Relaxed structures from a DFT study of Mn on Al's site in Al2SbAs (P-4m2)

They can include metastable forms and reference structures, such as a clean host or a free molecule. Learned potentials proposed many of the starting structures, and made any amorphous part.

A periodic cell (Al23As12MnSb12, charge +4), relaxed in r2SCAN+rVV10:
48
Lattice="-4.1789 -8.3578 -5.9181 4.1789 -8.3578 5.9181 -8.3578 4.1789 5.9181" pbc="T T T"
As -6.158 -6.272 -3.075
Al -2.098 -12.547 -1.589
Al -6.254 -8.395 -1.637
Al -2.102 -8.363 -1.637
Al -6.236 -4.158 -1.644
Al -2.106 -4.178 -1.637
Sb -4.173 -12.523 0.019
Sb -4.177 -8.344 -0.03
Sb -8.338 -4.21 -0.049
Sb -4.181 -4.204 -0.01
Sb 0.013 -16.521 0.124
Sb 0.001 -12.731 0.154
Al 0.004 -10.454 1.64
Al -4.177 -10.425 1.619
Al -8.37 -6.281 1.617
Al -4.2 -6.289 1.63
Al -0.012 -6.278 1.596
Al -8.294 -2.092 1.58
Al -4.189 -2.119 1.612
Mn 0.017 -14.655 1.707
Al -0.009 -2.109 1.653
As -10.478 -2.083 2.83
As -6.279 -10.42 2.943
As -2.092 -6.285 2.944
As -2.107 -2.113 2.949
As -2.088 -10.437 2.953
As -10.439 -6.285 2.965
As -6.303 -6.283 2.968
As -6.262 -2.09 2.962
Al -6.265 -12.492 4.299
Al -6.282 -8.365 4.319
Al -2.07 -8.355 4.303
Al 2.05 -8.329 4.314
Al -6.292 -4.188 4.293
Al -2.069 -4.214 4.295
Al -6.297 0.002 4.299
Sb -0.006 -8.367 5.95
Sb -4.179 -8.333 5.891
Sb -8.36 -4.201 5.898
Sb -4.179 -4.168 5.866
Sb -8.365 0.021 5.902
Sb -4.174 0.02 5.852
Al -0.044 -6.257 7.548
Al -4.182 -6.246 7.53
Al -4.179 -2.088 7.514
As -6.246 -6.238 8.896
As -2.114 -6.242 8.905
As -6.251 -2.068 8.876

A periodic cell (Al23As12MnSb12, charge +4, atomic moments summing to 2.7 μB), relaxed in r2SCAN+rVV10 with forces of up to 0.22 eV/Å left:
48
Lattice="-4.1789 -8.3578 -5.9181 4.1789 -8.3578 5.9181 -8.3578 4.1789 5.9181" pbc="T T T"
Sb -4.173 -8.266 -5.827
Mn -4.172 -6.26 -4.109
As -6.349 -6.274 -3.026
Al -6.276 -8.385 -1.657
Al -6.273 -4.175 -1.662
Al -2.076 -12.567 -1.602
Al -2.061 -8.374 -1.634
Al -2.071 -4.169 -1.629
Sb -4.18 -8.348 -0.073
Sb -4.188 -4.21 -0.057
Sb -8.359 -4.21 -0.037
Sb 0.02 -12.621 0.085
Al -4.184 -10.426 1.619
Al -0.006 -10.444 1.649
Al -8.352 -6.292 1.639
Al -4.183 -6.289 1.643
Al 0.008 -6.267 1.589
Al -8.262 -2.094 1.598
Al -4.165 -2.115 1.616
Al 0.026 -2.092 1.642
As -6.272 -10.433 2.948
As -2.075 -6.269 2.931
As -10.354 -2.097 2.913
As -2.076 -2.107 2.933
As -2.11 -10.438 2.951
As 2.081 -10.418 2.987
As -10.419 -6.296 2.977
As -6.275 -6.288 2.97
As -6.226 -2.1 2.969
Al -6.282 -12.496 4.302
Al -6.264 -8.377 4.314
Al -2.086 -8.345 4.271
Al 2.09 -8.322 4.32
Al -6.284 -4.191 4.301
Al -2.091 -4.187 4.273
Al -6.298 -0.002 4.298
Sb -0.017 -8.358 5.906
Sb -4.158 -8.335 5.898
Sb -8.349 -4.201 5.905
Sb -4.174 -4.168 5.875
Sb -0.006 -4.166 5.888
Sb -8.359 0.022 5.904
Sb -4.186 0.003 5.856
Al -0.121 -6.25 7.538
Al -4.178 -2.085 7.544
Al -4.219 -6.244 7.553
As -2.161 -6.246 8.913
As -6.266 -2.085 8.866

A periodic cell (Al23As12MnSb12, charge +2, atomic moments summing to 2.7 μB), relaxed in r2SCAN+rVV10 with forces of up to 0.21 eV/Å left:
48
Lattice="-4.1789 -8.3578 -5.9181 4.1789 -8.3578 5.9181 -8.3578 4.1789 5.9181" pbc="T T T"
Sb -4.168 -8.269 -5.838
Mn -4.175 -6.257 -4.11
As -6.351 -6.271 -3.014
Al -2.105 -12.567 -1.595
Al -6.277 -8.381 -1.631
Al -2.087 -8.374 -1.615
Al -6.275 -4.17 -1.642
Al -2.099 -4.165 -1.609
Sb -4.183 -8.353 -0.038
Sb -8.357 -4.199 0.002
Sb -4.196 -4.194 -0.02
Sb 0.025 -12.619 0.067
Al -4.188 -10.431 1.565
Al -8.346 -6.291 1.587
Al -4.188 -6.284 1.579
Al 0.002 -6.267 1.605
Al -8.266 -2.095 1.565
Al -4.172 -2.104 1.569
Al -0.007 -10.448 1.659
Al 0.018 -2.088 1.66
As -6.272 -10.439 2.938
As -2.092 -6.268 2.933
As -10.357 -2.094 2.923
As -2.091 -2.102 2.945
As -2.12 -10.438 2.952
As 2.098 -10.425 2.983
As -10.408 -6.291 2.978
As -6.272 -6.286 2.96
As -6.227 -2.096 2.968
Al -6.251 -12.501 4.295
Al -6.235 -8.379 4.302
Al -2.091 -8.344 4.285
Al 2.068 -8.325 4.327
Al -6.255 -4.193 4.296
Al -2.097 -4.188 4.29
Al -6.269 -0.003 4.304
Sb -0.021 -8.354 5.931
Sb -4.157 -8.348 5.929
Sb -8.342 -4.2 5.901
Sb -4.171 -4.178 5.907
Sb -0.013 -4.172 5.918
Sb -8.358 0.024 5.904
Sb -4.181 0.002 5.896
Al -4.205 -6.252 7.502
Al -0.116 -6.254 7.493
Al -4.175 -2.089 7.486
As -2.152 -6.253 8.908
As -6.255 -2.087 8.865

A periodic cell (Al23As12MnSb12, atomic moments summing to 3.8 μB), relaxed in r2SCAN+rVV10:
48
Lattice="-4.1789 -8.3578 -5.9181 4.1789 -8.3578 5.9181 -8.3578 4.1789 5.9181" pbc="T T T"
As -6.347 -6.267 -2.952
Al -2.112 -12.546 -1.626
Al -6.299 -8.334 -1.594
Al -2.064 -8.336 -1.583
Al -6.301 -4.204 -1.589
Al -2.069 -4.193 -1.579
Sb -8.369 -8.357 0.018
Sb -4.181 -8.35 -0.023
Sb -8.369 -4.162 0.022
Sb -4.183 -4.181 -0.014
Sb 0.013 -4.133 0.019
Al -0.003 -10.525 1.629
Al -4.172 -10.446 1.558
Al -8.359 -6.261 1.593
Al -4.183 -6.268 1.578
Al -0.006 -6.269 1.593
Al -8.325 -2.08 1.618
Al -4.169 -2.091 1.58
Al 0.009 -2.013 1.628
Mn 0.001 -14.619 1.718
As -6.254 -10.451 2.926
As -2.094 -6.271 2.947
As -2.104 -10.471 2.958
As 2.094 -10.47 2.967
As -6.266 -6.267 2.953
As -10.434 -6.246 2.973
As -10.372 -2.083 2.985
As -6.237 -2.089 2.97
As -2.09 -2.07 2.96
Al -6.248 -12.528 4.297
Al -6.241 -8.37 4.288
Al -2.089 -8.367 4.301
Al 2.06 -8.36 4.3
Al -6.258 -4.184 4.318
Al -2.083 -4.174 4.302
Al -6.264 0.004 4.323
Sb -8.36 -12.452 5.866
Sb -8.353 -8.437 5.858
Sb -4.169 -8.368 5.91
Sb -0.014 -8.356 5.912
Sb -8.339 -4.228 5.936
Sb -4.168 -4.183 5.908
Sb -0.004 -4.189 5.905
Al -4.194 -6.274 7.497
Al -0.04 -6.27 7.517
Al -4.181 -2.097 7.502
As -2.121 -6.271 8.876
As -6.276 -2.098 8.856

A periodic cell (Al23As12MnSb12, charge -2, atomic moments summing to 4.1 μB), relaxed in r2SCAN+rVV10 with forces of up to 0.17 eV/Å left:
48
Lattice="-4.1789 -8.3578 -5.9181 4.1789 -8.3578 5.9181 -8.3578 4.1789 5.9181" pbc="T T T"
As -2.094 -10.42 -2.96
As -6.351 -6.268 -2.926
Al -2.069 -12.52 -1.621
Al -6.297 -8.336 -1.595
Al -2.057 -8.332 -1.599
Al -6.305 -4.197 -1.597
Al -2.06 -4.199 -1.597
Sb -4.175 -8.349 -0.017
Sb -8.382 -4.157 0.011
Sb -4.18 -4.18 -0.018
Sb 0.015 -4.171 0.023
Al 0.003 -10.49 1.565
Al -4.178 -10.447 1.577
Al -8.367 -6.251 1.597
Al -4.181 -6.262 1.586
Al 0.006 -6.269 1.598
Al -8.344 -2.081 1.62
Al -4.164 -2.089 1.585
Al 0.008 -2.047 1.57
Mn -0.008 -14.62 1.705
As -6.26 -10.452 2.947
As -2.088 -10.465 2.948
As -6.265 -6.258 2.951
As -2.09 -6.269 2.956
As 2.085 -6.277 2.959
As -10.38 -2.085 2.993
As -6.241 -2.09 2.961
As -2.081 -2.076 2.959
Al -6.296 -12.547 4.31
Al -6.288 -8.353 4.301
Al -2.086 -8.372 4.302
Al 2.105 -8.386 4.3
Al -6.264 -4.178 4.316
Al -2.076 -4.171 4.307
Al -6.268 -0.001 4.318
Sb -8.368 -12.507 5.899
Sb -8.357 -8.384 5.89
Sb -4.179 -8.37 5.897
Sb 0.004 -8.358 5.904
Sb -8.339 -4.189 5.939
Sb -4.166 -4.179 5.913
Sb 0.011 -4.186 5.908
Sb -4.192 -0.002 5.943
Al -4.194 -6.284 7.497
Al -0.025 -6.274 7.521
Al -4.185 -2.095 7.524
As -6.274 -6.298 8.867
As -2.114 -6.28 8.868

A periodic cell (Al23As12MnSb12, charge -1, atomic moments summing to 4.3 μB), relaxed in r2SCAN+rVV10 with forces of up to 0.14 eV/Å left:
48
Lattice="-4.1789 -8.3578 -5.9181 4.1789 -8.3578 5.9181 -8.3578 4.1789 5.9181" pbc="T T T"
As -2.091 -10.428 -2.958
As -6.359 -6.268 -2.941
Al -2.07 -12.521 -1.603
Al -6.3 -8.336 -1.602
Al -2.053 -8.335 -1.596
Al -6.307 -4.198 -1.603
Al -2.058 -4.199 -1.597
Sb -8.367 -8.361 0.022
Sb -4.178 -8.354 -0.026
Sb -8.374 -4.16 0.011
Sb -4.18 -4.179 -0.028
Sb 0.012 -4.172 0.023
Al -0.002 -10.487 1.565
Al -4.186 -10.445 1.573
Al -8.363 -6.254 1.594
Al -4.18 -6.264 1.572
Al 0.009 -6.269 1.596
Al -8.334 -2.081 1.617
Al -4.159 -2.091 1.574
Al 0.013 -2.052 1.568
Mn -0.004 -14.621 1.702
As -2.095 -10.46 2.944
As -6.259 -6.26 2.949
As -6.265 -10.451 2.953
As 2.077 -10.469 2.952
As -2.092 -6.268 2.95
As 2.086 -6.274 2.968
As -10.368 -2.088 2.987
As -6.232 -2.09 2.958
As -2.078 -2.079 2.951
Al -6.292 -12.548 4.322
Al -6.285 -8.351 4.315
Al -2.09 -8.369 4.303
Al 2.107 -8.382 4.316
Al -6.264 -4.177 4.321
Al -2.083 -4.17 4.307
Al -6.269 -0.001 4.326
Sb -8.362 -12.509 5.906
Sb -8.356 -8.383 5.897
Sb -4.177 -8.367 5.903
Sb 0 -8.357 5.901
Sb -8.34 -4.188 5.94
Sb -4.169 -4.182 5.916
Sb 0.002 -4.185 5.907
Al -4.2 -6.282 7.503
Al -0.036 -6.274 7.515
Al -4.187 -2.096 7.522
As -2.118 -6.278 8.871

A periodic cell (Al23As12MnSb12, charge +1, atomic moments summing to 3.2 μB), relaxed in r2SCAN+rVV10 with forces of up to 0.14 eV/Å left:
48
Lattice="-4.1789 -8.3578 -5.9181 4.1789 -8.3578 5.9181 -8.3578 4.1789 5.9181" pbc="T T T"
Mn -4.176 -6.267 -4.095
As -6.377 -6.275 -3.029
Al -2.108 -12.568 -1.57
Al -6.286 -8.373 -1.633
Al -2.079 -8.363 -1.618
Al -6.281 -4.183 -1.643
Al -2.083 -4.176 -1.612
Sb 0.018 -12.612 0.048
Sb -4.185 -8.349 -0.048
Sb -8.341 -4.194 -0.003
Sb -4.188 -4.2 -0.04
Sb 0.016 -16.641 0.053
Al -4.192 -10.433 1.556
Al -8.346 -6.282 1.589
Al -4.192 -6.281 1.572
Al -0.001 -6.268 1.606
Al -8.245 -2.089 1.563
Al -4.16 -2.103 1.551
Al -0.008 -10.454 1.654
Al 0.022 -2.08 1.656
As -6.265 -10.435 2.941
As -2.121 -10.442 2.943
As -2.099 -6.27 2.932
As -10.33 -2.093 2.904
As -2.091 -2.103 2.94
As 2.09 -10.423 2.987
As -10.411 -6.292 2.984
As -6.271 -6.284 2.964
As -6.209 -2.094 2.96
Al -6.249 -12.496 4.322
Al -6.243 -8.378 4.327
Al -2.095 -8.35 4.293
Al -6.248 -4.187 4.303
Al -2.104 -4.187 4.296
Al -6.262 -0.002 4.314
Al 2.07 -8.322 4.351
Sb -0.03 -8.35 5.915
Sb -4.156 -8.344 5.917
Sb -8.342 -4.199 5.899
Sb -4.175 -4.179 5.916
Sb -0.031 -4.179 5.912
Sb -8.352 0.023 5.908
Sb -4.177 0.003 5.905
Al -4.209 -6.258 7.51
Al -0.131 -6.26 7.502
Al -4.176 -2.088 7.497
As -2.162 -6.249 8.915
As -6.262 -2.086 8.872

A periodic cell (Al47As24MnSb24, atomic moments summing to 3.8 μB), relaxed in r2SCAN+rVV10:
96
Lattice="0 8.3578 11.8363 8.3578 -12.5367 0 8.3578 12.5367 0" pbc="T T T"
Sb 4.175 -4.174 0.013
Sb 8.355 -4.242 0.016
Sb 12.537 -4.176 0.012
Sb 4.179 0.008 0.006
Sb 8.357 -0.017 0.015
Sb 12.532 0.007 0.005
Sb 4.186 4.168 0.003
Sb 8.357 4.199 0.008
Sb 12.528 4.168 0.003
Sb 8.357 8.43 0.008
Al 8.358 -6.357 1.624
Al 4.178 -2.079 1.603
Al 8.357 -2.121 1.608
Al 12.535 -2.081 1.602
Al 4.21 2.09 1.619
Al 8.357 2.093 1.602
Al 12.503 2.089 1.618
Al 4.179 6.261 1.595
Al 8.357 6.305 1.598
Al 12.535 6.261 1.594
Al 8.356 10.541 1.621
Mn 8.358 -10.437 1.728
As 6.26 -6.293 2.969
As 10.453 -6.291 2.971
As 6.267 -2.093 2.969
As 10.446 -2.093 2.969
As 2.167 2.1 2.981
As 6.291 2.092 2.973
As 10.421 2.092 2.971
As 14.547 2.095 2.98
As 6.269 6.274 2.96
As 10.444 6.275 2.96
As 6.263 10.474 2.972
As 10.448 10.476 2.971
Al 6.267 -4.191 4.323
Al 10.445 -4.19 4.324
Al 2.109 0.032 4.339
Al 6.268 0.001 4.333
Al 10.443 0.001 4.333
Al 14.602 0.03 4.341
Al 2.115 4.159 4.347
Al 6.271 4.184 4.331
Al 10.442 4.184 4.329
Al 14.6 4.157 4.343
Al 6.274 8.367 4.32
Al 10.438 8.368 4.318
Sb 8.357 -8.359 5.912
Sb 8.356 -4.185 5.917
Sb 4.187 0.003 5.94
Sb 8.356 -0.005 5.927
Sb 12.524 -0.001 5.941
Sb 4.197 4.189 5.943
Sb 8.358 4.185 5.927
Sb 12.52 4.19 5.939
Sb 4.184 8.348 5.913
Sb 12.528 8.349 5.911
Sb 8.357 8.365 5.923
Sb 8.357 12.55 5.913
Al 8.357 -6.273 7.513
Al 8.356 -2.097 7.512
Al 4.179 2.096 7.528
Al 8.358 2.089 7.518
Al 12.535 2.096 7.525
Al 4.194 6.274 7.531
Al 8.356 6.275 7.521
Al 12.519 6.273 7.527
Al 4.187 10.437 7.512
Al 12.526 10.439 7.509
Al 8.357 10.46 7.512
Al 8.357 14.633 7.517
As 6.256 -2.097 8.859
As 10.455 -2.096 8.86
As 6.27 2.09 8.886
As 10.444 2.091 8.886
As 2.092 6.269 8.875
As 6.278 6.272 8.899
As 10.434 6.272 8.896
As 14.619 6.268 8.873
As 6.272 10.449 8.882
As 10.441 10.449 8.881
As 6.27 14.633 8.886
As 10.442 14.633 8.887
Al 6.243 -0.015 10.225
Al 10.468 -0.013 10.225
Al 2.091 4.189 10.247
Al 14.621 4.188 10.247
Al 2.103 8.364 10.229
Al 14.607 8.361 10.227
Al 6.271 12.541 10.244
Al 10.442 12.541 10.244
Al 6.264 4.174 10.254
Al 10.447 4.175 10.254
Al 6.271 8.363 10.254
Al 10.441 8.362 10.252
Sb 8.355 -4.072 11.792
Sb 8.356 -0.094 11.786

A periodic cell (Al47As24MnSb24, charge -1, atomic moments summing to 4.3 μB), relaxed in r2SCAN+rVV10:
96
Lattice="0 8.3578 11.8363 8.3578 -12.5367 0 8.3578 12.5367 0" pbc="T T T"
Sb 8.355 -12.502 0.002
Sb 4.177 -4.174 0.004
Sb 8.357 -4.173 0.008
Sb 12.536 -4.175 0.004
Sb 4.172 0.008 -0.001
Sb 8.355 0.01 0.006
Sb 8.357 8.357 0.003
Al 8.361 -6.302 1.556
Al 4.18 -2.08 1.594
Al 8.362 -2.083 1.595
Al 12.544 -2.081 1.594
Al 4.203 2.09 1.614
Al 8.36 2.095 1.603
Al 12.518 2.089 1.613
Al 4.177 6.262 1.589
Al 8.361 6.267 1.589
Al 12.545 6.262 1.588
Al 8.362 10.478 1.563
Mn 8.362 -10.45 1.706
As 6.277 -6.276 2.952
As 10.443 -6.277 2.953
As 6.27 -2.087 2.964
As 10.45 -2.088 2.963
As 2.176 2.091 2.988
As 6.289 2.089 2.963
As 10.429 2.089 2.964
As 14.543 2.089 2.985
As 6.269 6.27 2.957
As 10.45 6.27 2.956
As 6.275 10.46 2.957
As 10.446 10.46 2.957
Al 6.271 -4.189 4.316
Al 10.447 -4.189 4.316
Al 2.118 0.023 4.321
Al 6.269 0.002 4.332
Al 10.448 0.001 4.33
Al 14.599 0.022 4.32
Al 2.114 4.161 4.316
Al 6.268 4.179 4.322
Al 10.445 4.179 4.322
Al 14.602 4.16 4.314
Al 6.269 8.369 4.313
Al 10.448 8.368 4.313
Sb 8.356 -8.36 5.894
Sb 8.358 -4.177 5.918
Sb 4.186 -0.011 5.941
Sb 8.358 -0.003 5.928
Sb 12.528 -0.011 5.941
Sb 4.187 4.193 5.929
Sb 8.355 4.187 5.921
Sb 12.527 4.193 5.927
Sb 4.18 8.36 5.917
Sb 8.357 8.366 5.915
Sb 12.534 8.36 5.916
Sb 8.357 12.546 5.897
Al 8.36 -6.28 7.5
Al 8.361 -2.094 7.524
Al 4.183 2.096 7.509
Al 8.361 2.095 7.515
Al 12.539 2.096 7.508
Al 4.192 6.272 7.518
Al 8.361 6.278 7.513
Al 12.529 6.272 7.517
Al 4.168 10.441 7.526
Al 12.554 10.44 7.526
Al 8.36 10.463 7.501
Al 8.361 14.63 7.497
As 6.274 -2.096 8.891
As 10.446 -2.098 8.892
As 6.265 2.097 8.875
As 10.455 2.099 8.874
As 2.095 6.262 8.867
As 6.276 6.278 8.886
As 10.442 6.278 8.886
As 14.623 6.262 8.867
As 6.272 10.449 8.876
As 10.446 10.449 8.875
As 6.273 14.628 8.873
As 10.446 14.628 8.874
Al 6.292 0.008 10.246
Al 10.424 0.009 10.245
Al 2.089 4.179 10.238
Al 6.271 4.182 10.244
Al 10.445 4.182 10.243
Al 14.627 4.178 10.238
Al 14.651 8.34 10.249
Al 6.266 8.364 10.248
Al 10.448 8.364 10.248
Al 6.26 12.54 10.24
Al 10.454 12.54 10.24
Al 2.062 8.34 10.251
Sb 8.358 -0.044 11.834
Sb 12.54 8.364 11.835
Sb 4.171 12.529 11.834
Sb 8.356 12.535 11.833
Sb 12.541 12.529 11.834

A periodic cell (Al23As12MnSb12, charge +1, net moment 3 μB), relaxed in HSE06:
48
Lattice="-4.1789 -8.3578 -5.9181 4.1789 -8.3578 5.9181 -8.3578 4.1789 5.9181" pbc="T T T"
Mn -4.174 -6.26 -4.081
As -6.413 -6.275 -3
Al -2.112 -12.562 -1.581
Al -6.289 -8.375 -1.625
Al -2.079 -8.365 -1.609
Al -6.287 -4.179 -1.635
Al -2.084 -4.174 -1.602
Sb -8.351 -8.36 0.001
Sb -4.187 -8.349 -0.044
Sb -8.347 -4.188 0.001
Sb -4.191 -4.195 -0.039
Al -4.191 -10.434 1.554
Al -8.345 -6.279 1.589
Al -4.186 -6.277 1.565
Al -0.001 -6.268 1.607
Al -8.239 -2.089 1.567
Al -4.158 -2.102 1.55
Al -0.012 -10.458 1.655
Al 0.019 -2.077 1.658
As -6.262 -10.435 2.941
As -2.123 -10.442 2.945
As -2.097 -6.271 2.933
As -10.293 -2.092 2.937
As -2.093 -2.103 2.944
As 2.086 -10.435 2.979
As -10.416 -6.284 2.979
As -6.263 -6.279 2.953
As -6.202 -2.092 2.963
Al -6.246 -12.503 4.311
Al -6.238 -8.371 4.317
Al -2.099 -8.351 4.298
Al 2.07 -8.335 4.337
Al -6.249 -4.187 4.302
Al -2.105 -4.188 4.299
Al -6.253 0 4.318
Sb -8.343 -12.501 5.933
Sb -8.342 -8.388 5.924
Sb -0.023 -8.352 5.91
Sb -4.161 -8.347 5.92
Sb -8.344 -4.202 5.905
Sb -4.178 -4.178 5.916
Sb -0.029 -4.182 5.911
Sb -8.348 0.026 5.912
Al -4.212 -6.256 7.505
Al -0.134 -6.265 7.497
Al -4.177 -2.093 7.503
As -2.163 -6.256 8.906
As -6.264 -2.088 8.875

A periodic cell (Al23As12MnSb12, net moment 4 μB), relaxed in HSE06:
48
Lattice="-4.1789 -8.3578 -5.9181 4.1789 -8.3578 5.9181 -8.3578 4.1789 5.9181" pbc="T T T"
As -6.37 -6.267 -2.931
Al -2.116 -12.54 -1.633
Al -6.301 -8.336 -1.587
Al -2.067 -8.337 -1.578
Al -6.309 -4.2 -1.584
Al -2.07 -4.19 -1.571
Sb -8.367 -8.361 0.027
Sb -4.182 -8.348 -0.016
Sb -8.375 -4.16 0.027
Sb -4.188 -4.18 -0.015
Al -0.007 -10.526 1.624
Al -4.172 -10.447 1.557
Al -8.36 -6.261 1.594
Al -4.176 -6.263 1.574
Al -0.006 -6.271 1.592
Al -8.321 -2.08 1.621
Al -4.166 -2.092 1.578
Al 0.005 -2.008 1.626
Mn 0.004 -14.622 1.731
As -6.253 -10.452 2.926
As -6.26 -6.264 2.944
As -2.092 -6.272 2.95
As 2.079 -6.278 2.942
As -2.104 -10.469 2.958
As 2.087 -10.478 2.959
As -10.439 -6.239 2.968
As -10.346 -2.081 3.007
As -6.232 -2.087 2.968
As -2.09 -2.07 2.962
Al -6.243 -12.533 4.289
Al -6.235 -8.365 4.281
Al -2.089 -8.367 4.308
Al 2.057 -8.368 4.29
Al -6.255 -4.184 4.314
Al -2.085 -4.174 4.304
Al -6.258 0.006 4.323
Sb -8.361 -12.475 5.838
Sb -8.353 -8.415 5.831
Sb -4.172 -8.369 5.914
Sb -0.007 -8.356 5.913
Sb -8.339 -4.229 5.933
Sb -4.17 -4.182 5.911
Sb -0.003 -4.192 5.906
Sb -8.34 0.048 5.941
Al -4.197 -6.273 7.496
Al -0.04 -6.273 7.516
Al -4.184 -2.099 7.508
As -2.122 -6.275 8.868

A periodic cell (Al23As12MnSb12, charge -1, net moment 5 μB), relaxed in HSE06:
48
Lattice="-4.1789 -8.3578 -5.9181 4.1789 -8.3578 5.9181 -8.3578 4.1789 5.9181" pbc="T T T"
As -2.096 -10.421 -2.963
As -6.373 -6.268 -2.927
Al -2.069 -12.513 -1.609
Al -6.301 -8.339 -1.598
Al -2.052 -8.336 -1.59
Al -6.313 -4.194 -1.599
Al -2.054 -4.197 -1.591
Sb -8.364 -8.367 0.028
Sb -4.178 -8.351 -0.022
Sb -8.378 -4.157 0.017
Sb -4.181 -4.177 -0.032
Sb 0.014 -4.172 0.028
Al -0.005 -10.488 1.558
Al -4.188 -10.446 1.572
Al -8.364 -6.255 1.596
Al -4.174 -6.258 1.567
Al 0.011 -6.269 1.597
Al -8.33 -2.081 1.621
Al -4.158 -2.093 1.573
Al 0.011 -2.047 1.561
Mn -0.002 -14.623 1.692
As -2.096 -10.459 2.942
As 2.069 -10.475 2.948
As -6.254 -6.26 2.94
As -2.077 -2.079 2.949
As -6.265 -10.451 2.957
As -2.089 -6.269 2.951
As 2.084 -6.276 2.977
As -10.351 -2.087 3.002
As -6.227 -2.088 2.959
Al -6.29 -12.553 4.318
Al -2.092 -8.37 4.307
Al 2.107 -8.39 4.312
Al -6.286 -8.345 4.312
Al -6.264 -4.179 4.318
Al -2.084 -4.17 4.309
Al -6.266 0.001 4.327
Sb -8.358 -8.372 5.884
Sb -4.181 -8.368 5.908
Sb 0.003 -8.357 5.901
Sb -8.338 -4.186 5.943
Sb -4.172 -4.178 5.918
Sb 0.008 -4.189 5.907
Al -4.205 -6.279 7.504
Al -0.036 -6.276 7.515
Al -4.19 -2.098 7.529
As -2.119 -6.281 8.864
Sb -4.184 -4.163 11.806

A periodic cell (Al23As12MnSb12, charge +4), relaxed in HSE06:
48
Lattice="-4.1789 -8.3578 -5.9181 4.1789 -8.3578 5.9181 -8.3578 4.1789 5.9181" pbc="T T T"
As -6.21 -6.269 -3.066
Al -2.098 -12.578 -1.593
Al -6.228 -8.395 -1.646
Al -2.104 -8.392 -1.618
Al -6.223 -4.163 -1.64
Al -2.105 -4.15 -1.616
Sb -8.341 -4.228 -0.069
Sb -4.178 -12.522 -0.002
Sb -4.186 -8.355 -0.024
Sb -0.02 -8.394 -0.024
Sb -4.188 -4.197 -0.012
Sb 0.002 -16.546 0.125
Sb 0.01 -12.717 0.128
Al -4.172 -10.43 1.618
Al -8.357 -6.295 1.639
Al -4.186 -6.285 1.635
Al -0.005 -6.267 1.569
Al -8.318 -2.1 1.583
Al -4.188 -2.107 1.622
Al 0.005 -2.08 1.638
Mn 0.01 -14.628 1.738
Al 0.005 -10.46 1.651
As -6.27 -10.433 2.945
As -2.081 -6.274 2.934
As -10.482 -2.094 2.882
As -2.095 -2.11 2.937
As -2.097 -10.442 2.954
As 2.105 -10.406 2.983
As -10.433 -6.304 2.971
As -6.282 -6.296 2.973
As -6.271 -2.099 2.96
Al -6.275 -12.486 4.317
Al -6.267 -8.385 4.328
Al -2.064 -8.346 4.291
Al 2.076 -8.306 4.325
Al -6.306 -4.195 4.315
Al -2.066 -4.197 4.29
Al -6.307 0.003 4.305
Sb -4.174 -4.16 5.84
Sb -4.171 0.012 5.814
Sb -0.007 -8.359 5.931
Sb -4.161 -8.329 5.878
Sb -8.372 0.034 5.891
Al -0.056 -6.251 7.521
Al -4.174 -2.079 7.537
Al -4.186 -6.237 7.555
As -2.111 -6.234 8.901
As -6.269 -2.08 8.855

A periodic cell (Al23As12MnSb12, charge +2, net moment 2 μB), relaxed in HSE06:
48
Lattice="-4.1789 -8.3578 -5.9181 4.1789 -8.3578 5.9181 -8.3578 4.1789 5.9181" pbc="T T T"
Mn -4.175 -6.254 -4.085
As -6.421 -6.269 -2.964
Al -2.109 -12.564 -1.592
Al -6.295 -8.373 -1.616
Al -2.082 -8.374 -1.61
Al -6.292 -4.169 -1.637
Al -2.09 -4.166 -1.604
Sb 0.019 -16.671 0.026
Sb -4.184 -8.349 -0.04
Sb -8.37 -4.189 0.016
Sb -4.197 -4.189 -0.028
Al -0.016 -10.466 1.65
Al -4.191 -10.434 1.552
Al -8.346 -6.285 1.591
Al -4.182 -6.276 1.564
Al 0.001 -6.266 1.609
Al -8.253 -2.085 1.571
Al -4.157 -2.097 1.556
Al 0.019 -2.071 1.659
As -6.267 -10.438 2.936
As -2.095 -6.265 2.935
As -2.126 -10.439 2.951
As 2.086 -10.437 2.973
As -10.414 -6.287 2.979
As -6.259 -6.281 2.95
As -10.289 -2.093 2.972
As -6.205 -2.094 2.964
As -2.089 -2.094 2.952
Al -6.243 -12.51 4.282
Al -6.236 -8.373 4.303
Al -2.092 -8.345 4.291
Al 2.074 -8.341 4.321
Al -6.252 -4.193 4.294
Al -2.1 -4.184 4.295
Al -6.264 -0.002 4.305
Sb -8.336 -8.393 5.928
Sb -4.158 -8.353 5.918
Sb -0.013 -8.356 5.914
Sb -8.335 -4.202 5.912
Sb -4.175 -4.184 5.918
Sb -0.018 -4.177 5.914
Sb -8.349 0.031 5.918
Sb -4.19 -0.004 5.923
Al -4.213 -6.266 7.496
Al -0.116 -6.263 7.48
Al -4.182 -2.098 7.497
As -2.153 -6.261 8.893
As -6.261 -2.092 8.873
